Computed values

We ran HSE06 + SOC on Cd2ZnO3 [Imm2, orthorhombic] and found that its a-axis Seebeck coefficient αa (undoped, T = 900 K) is -529 uV/K, its Seebeck coefficient along b at zero doping and T = 900 K is -519 uV/K and its undoped c-axis Seebeck coefficient at 900 K is -521 uV/K. When CaSn2S3 [I4/mmm, tetragonal] is calculated with r²SCAN + SOC (remark: The undoped crystal's own electrons and holes change the coefficient by 10 μV/K or more up to 10¹⁹ per cm³ at 600 K and up to 10¹⁹ at 900 K, and the second set's often at heavier doping and lower temperature too. Those values hang on the gap, and on giving electrons and holes the same relaxation time. r2SCAN usually makes a gap too narrow. HSE06 gives these bands a gap of 0.47 eV), the Seebeck coefficient S of the undoped material at 300 K is 165 uV/K, the Seebeck coefficient S of the undoped material at 600 K is 92 uV/K and the Seebeck coefficient S of the undoped material at 900 K is 67 uV/K. When ZrAs2 [Pnma, orthorhombic] is calculated with HSE06 + SOC, the Seebeck coefficient S of the undoped material at 300 K is -6 uV/K, the Seebeck coefficient S of the undoped material at 600 K is -8 uV/K and the Seebeck coefficient S of the undoped material at 900 K is -7 uV/K. When RhPSe [P213, cubic] is calculated with r²SCAN + SOC (remark: The undoped crystal's own electrons and holes change the coefficient by 10 μV/K or more up to 10¹⁸ per cm³ at 900 K, and the second set's often at heavier doping and lower temperature too. Those values hang on the gap, and on giving electrons and holes the same relaxation time. r2SCAN usually makes a gap too narrow. HSE06 gives these bands a gap of 1.79 eV), the Seebeck coefficient S of the undoped material at 900 K is 385 uV/K. We ran r²SCAN + SOC on Ag2CuPSe4 [I-4, tetragonal] (remark: The undoped crystal's own electrons and holes change the coefficient by 10 μV/K or more up to 10¹⁸ per cm³ at 600 K and up to 10¹⁹ at 900 K, and the second set's often at heavier doping and lower temperature too. Those values, of which some even have their sign reversed, hang on the gap, and on giving electrons and holes the same relaxation time. r2SCAN usually makes a gap too narrow. HSE06 gives these bands a gap of 1.22 eV) and found that its Seebeck coefficient S of the undoped material at 600 K is -334 uV/K and its Seebeck coefficient S of the undoped material at 900 K is -218 uV/K. We ran HSE06 + SOC on IrAl3 [P63/mmc, hexagonal] and found that its a-axis Seebeck coefficient αa (undoped, T = 300 K) is 3 uV/K, its a-axis Seebeck coefficient αa (undoped, T = 600 K) is 5 uV/K, its a-axis Seebeck coefficient αa (undoped, T = 900 K) is 9 uV/K, its undoped c-axis Seebeck coefficient at 300 K is -14 uV/K, its undoped c-axis Seebeck coefficient at 600 K is -26 uV/K and its undoped c-axis Seebeck coefficient at 900 K is -36 uV/K. We ran HSE06 + SOC on Ag2CdSnTe4 [I-42m, tetragonal] and found that its Seebeck coefficient S of the undoped material at 300 K is -456 uV/K, its Seebeck coefficient S of the undoped material at 600 K is -232 uV/K and its Seebeck coefficient S of the undoped material at 900 K is -148 uV/K. We ran r²SCAN + SOC on Ag3Sn2Ge3P6 [I-43m, cubic] (remark: The undoped crystal's own electrons and holes change the coefficient by 10 μV/K or more up to 10¹⁸ per cm³ at 300 K, up to 10²⁰ at 600 K and up to 10²⁰ at 900 K, and the second set's often at heavier doping and lower temperature too. Those values, of which some even have their sign reversed, hang on the gap, and on giving electrons and holes the same relaxation time. r2SCAN usually makes a gap too narrow. HSE06 gives these bands a gap of 0.49 eV) and found that its Seebeck coefficient S of the undoped material at 300 K is -246 uV/K, its Seebeck coefficient S of the undoped material at 600 K is -109 uV/K and its Seebeck coefficient S of the undoped material at 900 K is -69 uV/K. When ordered Hg0.5Zn0.5O [R-3m, rhombohedral] is calculated with r²SCAN + SOC (remark: The undoped crystal's own electrons and holes change the coefficient by 10 μV/K or more up to 10¹⁸ per cm³ at 900 K, and the second set's often at heavier doping and lower temperature too. Those values hang on the gap, and on giving electrons and holes the same relaxation time. r2SCAN usually makes a gap too narrow. HSE06 gives these bands a gap of 2.28 eV), the a-axis Seebeck coefficient αa (undoped, T = 600 K) is -367 uV/K, the a-axis Seebeck coefficient αa (undoped, T = 900 K) is -219 uV/K, the undoped c-axis Seebeck coefficient at 600 K is -567 uV/K and the undoped c-axis Seebeck coefficient at 900 K is -372 uV/K. When Zr3Pd4Bi2Sb2 [I-42m, tetragonal] is calculated with r²SCAN + SOC (remark: The undoped crystal's own electrons and holes change the coefficient by 10 μV/K or more up to 10¹⁸ per cm³ at 600 K and up to 10¹⁹ at 900 K, and the second set's often at heavier doping and lower temperature too. Those values, of which some even have their sign reversed, hang on the gap, and on giving electrons and holes the same relaxation time. HSE06 gives these bands a gap of 0.58 eV), the Seebeck coefficient S of the undoped material at 300 K is -178 uV/K, the Seebeck coefficient S of the undoped material at 600 K is -54 uV/K and the Seebeck coefficient S of the undoped material at 900 K is -53 uV/K. We ran r²SCAN + SOC on Ag2ZnSnTe2S2 [Fmm2, orthorhombic] (remark: The undoped crystal's own electrons and holes change the coefficient by 10 μV/K or more up to 10²⁰ per cm³ at 300 K, up to 10²⁰ at 600 K and up to 10²⁰ at 900 K, and the second set's often at heavier doping and lower temperature too. Those values hang on the overlap, and on giving electrons and holes the same relaxation time. r2SCAN can close a real gap. HSE06 gives these bands a gap of 0.24 eV) and found that its undoped c-axis Seebeck coefficient at 300 K is -84 uV/K, its undoped c-axis Seebeck coefficient at 600 K is -116 uV/K and its undoped c-axis Seebeck coefficient at 900 K is -113 uV/K. When InSbSe [Cm] is calculated with r²SCAN + SOC, the Seebeck coefficient S of the undoped material at 600 K is -421 uV/K and the Seebeck coefficient S of the undoped material at 900 K is -317 uV/K. When Ba2TiSe2S2 [I4/mmm, tetragonal] is calculated with r²SCAN + SOC (remark: The undoped crystal's own electrons and holes change the coefficient by 10 μV/K or more up to 10²⁰ per cm³ at 300 K, up to 10²⁰ at 600 K and up to 10²¹ at 900 K, and the second set's often at heavier doping and lower temperature too. Those values, of which some even have their sign reversed, hang on the gap, and on giving electrons and holes the same relaxation time. r2SCAN can close a real gap. HSE06 gives these bands a gap of 0.36 eV), the Seebeck coefficient S of the undoped material at 300 K is -67 uV/K, the Seebeck coefficient S of the undoped material at 600 K is -48 uV/K and the Seebeck coefficient S of the undoped material at 900 K is -37 uV/K. We ran HSE06 + SOC on Hf3PN6 [Cmc21] and found that its a-axis Seebeck coefficient αa (undoped, T = 300 K) is 28 uV/K, its a-axis Seebeck coefficient αa (undoped, T = 600 K) is 54 uV/K, its a-axis Seebeck coefficient αa (undoped, T = 900 K) is 82 uV/K, its Seebeck coefficient along b at zero doping and T = 300 K is 16 uV/K, its Seebeck coefficient along b at zero doping and T = 600 K is 31 uV/K and its Seebeck coefficient along b at zero doping and T = 900 K is 52 uV/K. We ran r²SCAN + SOC on Ag2MgO4 [I41/a] (remark: The undoped crystal's own electrons and holes change the coefficient by 10 μV/K or more up to 10¹⁸ per cm³ at 900 K, and the second set's often at heavier doping and lower temperature too. Those values hang on the gap, and on giving electrons and holes the same relaxation time. r2SCAN usually makes a gap too narrow; The holes are so heavy that they may hop rather than move in bands, which the calculation assumes) and found that its Seebeck coefficient S of the undoped material at 900 K is -516 uV/K. We ran HSE06 + SOC on CoSbP [P21/c] and found that its Seebeck coefficient S of the undoped material in its most conductive direction at 300 K is 195 uV/K, its Seebeck coefficient S of the undoped material in its most conductive direction at 600 K is 159 uV/K, its Seebeck coefficient S of the undoped material in its most conductive direction at 900 K is 160 uV/K, its zero-doping Seebeck coefficient at 300 K in the second most conductive principal direction is 492 uV/K, its zero-doping Seebeck coefficient at 600 K in the second most conductive principal direction is 297 uV/K and its zero-doping Seebeck coefficient at 900 K in the second most conductive principal direction is -186 uV/K. We ran r²SCAN + SOC on BaSrAg2P2 [P-3m1, trigonal] (remark: The undoped crystal's own electrons and holes change the coefficient by 10 μV/K or more up to 10¹⁹ per cm³ at 600 K and up to 10¹⁹ at 900 K, and the second set's often at heavier doping and lower temperature too. Those values hang on the gap, and on giving electrons and holes the same relaxation time. r2SCAN usually makes a gap too narrow. HSE06 gives these bands a gap of 0.72 eV) and found that its a-axis Seebeck coefficient αa (undoped, T = 300 K) is 331 uV/K, its a-axis Seebeck coefficient αa (undoped, T = 600 K) is 180 uV/K, its a-axis Seebeck coefficient αa (undoped, T = 900 K) is 128 uV/K, its undoped c-axis Seebeck coefficient at 300 K is 596 uV/K, its undoped c-axis Seebeck coefficient at 600 K is 313 uV/K and its undoped c-axis Seebeck coefficient at 900 K is 196 uV/K. We ran r²SCAN + SOC on TaS5 [P21/m, monoclinic] (remark: The undoped crystal's own electrons and holes change the coefficient by 10 μV/K or more up to 10²¹ per cm³ at 300 K, up to 10²¹ at 600 K and up to 10²¹ at 900 K, and the second set's often at heavier doping and lower temperature too. Those values, of which some even have their sign reversed, hang on the overlap, and on giving electrons and holes the same relaxation time. r2SCAN can close a real gap. HSE06 gives these bands no gap) and found that its Seebeck coefficient S of the undoped material at 300 K is -6 uV/K, its Seebeck coefficient S of the undoped material at 600 K is -11 uV/K and its Seebeck coefficient S of the undoped material at 900 K is -15 uV/K. When Sc2S3 [C2/c, monoclinic] is calculated with HSE06 + SOC, the Seebeck coefficient S of the undoped material at 900 K is -409 uV/K. When Rb2PdC2 [P-3m1] is calculated with r²SCAN + SOC, the a-axis Seebeck coefficient αa (undoped, T = 900 K) is -1008 uV/K and the undoped c-axis Seebeck coefficient at 900 K is 95 uV/K. We ran r²SCAN + SOC on TlBiS2 [R-3m, rhombohedral] (remark: The undoped crystal's own electrons and holes change the coefficient by 10 μV/K or more up to 10¹⁸ per cm³ at 300 K, up to 10¹⁹ at 600 K and up to 10¹⁹ at 900 K, and the second set's often at heavier doping and lower temperature too. Those values, of which some even have their sign reversed, hang on the gap, and on giving electrons and holes the same relaxation time. r2SCAN usually makes a gap too narrow. HSE06 gives these bands a gap of 0.27 eV) and found that its Seebeck coefficient S of the undoped material at 300 K is -26 uV/K, its Seebeck coefficient S of the undoped material at 600 K is -38 uV/K and its Seebeck coefficient S of the undoped material at 900 K is -39 uV/K. When Sr2AgCuSe2F2 [P-4m2] is calculated with r²SCAN + SOC, the Seebeck coefficient S of the undoped material at 900 K is -536 uV/K. We ran r²SCAN + SOC on Ag2IF·H2O [P21, monoclinic] and found that its Seebeck coefficient S of the undoped material at 900 K is -599 uV/K. We ran r²SCAN + SOC on ordered ZrSe0.5S1.5 [Pmn21, orthorhombic] (remark: The undoped crystal's own electrons and holes change the coefficient by 10 μV/K or more up to 10¹⁸ per cm³ at 900 K, and the second set's often at heavier doping and lower temperature too. Those values hang on the gap, and on giving electrons and holes the same relaxation time. r2SCAN usually makes a gap too narrow. HSE06 gives these bands a gap of 1.45 eV) and found that its a-axis Seebeck coefficient αa (undoped, T = 600 K) is -122 uV/K, its a-axis Seebeck coefficient αa (undoped, T = 900 K) is -134 uV/K, its Seebeck coefficient along b at zero doping and T = 600 K is -417 uV/K, its Seebeck coefficient along b at zero doping and T = 900 K is -268 uV/K, its undoped c-axis Seebeck coefficient at 600 K is 1032 uV/K and its undoped c-axis Seebeck coefficient at 900 K is 720 uV/K.